Simulation summary

formula & space group & system & functional & remark & ΔE$_{f}$ [eV per atom] \\
\hline
Zr2Nb2AlGa & P4mm & 1 + 1 superlattice & LDA & doubtful: it includes the strain energy of another functional's geometry & -0.37 \\
AgAuGeO$_{2}$ & C2/c & - & SevenNet-l3i5 (machine-learned potential) & - & -0.51 \\